{"compound": "α-aluminum oxide", "method": "r²SCAN+rVV10", "net magnetic moment μ [μ_B/atom]": 0.00}
{"compound": "NaRhGe", "space_group": "Pnma, orthorhombic", "method": "r²SCAN", "ΔE_f [eV atom⁻¹]": -0.42}
{"compound": "LaMgCoIn4", "space_group": "P4/mmm", "method": "r²SCAN", "bulk modulus [GPa]": 67}
{"compound": "AgBiP2Se6", "space_group": "R3, rhombohedral", "method": "vdW-DF-cx", "ρ_calc [g/cm^3]": 5.69}